Simulation summary

compound	case	theory	remark	result
clean W(110) surface	one impact of a neutral 25 eV F atom, normal incidence, aimed 0.1 Å from the topmost W atom, impact parameters 0.10 Å to top-layer W and 1.48 Å to W lying 2.1 Å below the top, slab temperature 0 K, depth measured from the topmost host atom (negative above it)	r2SCAN molecular dynamics	the pseudopotentials make the closest collision's repulsion too high; one trajectory, not a mean	kinetic energy of the projectile at t = 0.5 fs 26.87 eV; kinetic energy of the projectile at t = 4.3 fs 28.30 eV; kinetic energy of the projectile at t = 8 fs 29.33 eV; kinetic energy of the projectile at t = 12.7 fs 2.33 eV; kinetic energy of the projectile at t = 13.4 fs 0.16 eV; kinetic energy of the projectile at t = 18.9 fs 21.23 eV
Si(100)-(2×1), with one Cl on each dimer atom	one impact of a neutral 50 eV Ar atom, incident at 55° from the normal, on a line that passes 1.76 Å from Cl 1.9 Å above the top and 0.50 Å from Cl 1.9 Å above the top, slab at 0 K, depths below the host's highest atom, negative above it	r2SCAN molecular dynamics	one trajectory, not a mean	kinetic energy of the projectile at t = 26.6 fs 44.86 eV; kinetic energy of the projectile at t = 31.1 fs 39.52 eV; kinetic energy of the projectile at t = 37.6 fs 15.08 eV; kinetic energy of the projectile at t = 66.6 fs 7.60 eV; kinetic energy of the projectile at t = 99.3 fs 7.58 eV; kinetic energy of the projectile at t = 121.6 fs 7.58 eV
fluorinated monoclinic HfO2(-111), with 18.3 F per nm²	one impact of a neutral 25 eV Ar atom, incident along the normal, aimed at a point 0.1 Å from the highest atom, which is F, on a line that passes 0.08 Å from F 1.8 Å above the top and 0.69 Å from Hf at the top, slab at 0 K, depths below the host's highest atom, negative above it	r2SCAN molecular dynamics	the total energy wasn't well conserved; one trajectory, not a mean	kinetic energy of the projectile at t = 1.2 fs 25.00 eV; kinetic energy of the projectile at t = 7.1 fs 24.85 eV; kinetic energy of the projectile at t = 13.1 fs 22.84 eV; kinetic energy of the projectile at t = 19.9 fs 10.86 eV; kinetic energy of the projectile at t = 21.6 fs 7.26 eV; kinetic energy of the projectile at t = 55.3 fs 0.37 eV
a-SiO₂ surface model carrying 1.4 free OH per square nanometre	one impact of a neutral 25 eV H atom, incident along the normal, aimed at a point 0.1 Å from the highest Si atom, on a line that passes 1.28 Å from O at the top and 1.96 Å from H 0.1 Å above the top, slab at 0 K, depths below the host's highest atom, negative above it	r2SCAN molecular dynamics	the pseudopotentials make the closest collision's repulsion too low; one trajectory, not a mean; a learned potential made the glass	kinetic energy of the projectile at t = 0.1 fs 25.02 eV; kinetic energy of the projectile at t = 1 fs 24.98 eV; kinetic energy of the projectile at t = 2 fs 24.71 eV; kinetic energy of the projectile at t = 2.9 fs 23.68 eV; kinetic energy of the projectile at t = 3.9 fs 16.56 eV; kinetic energy of the projectile at t = 4.6 fs 0.90 eV